Simulation summary

Within r2SCAN+SOC, Hf4Zr4Mo3WIr4 (P-43m, cubic) (-1.5% biaxial strain in the (001) plane) is found to have a volume of 17 Å^3/atom.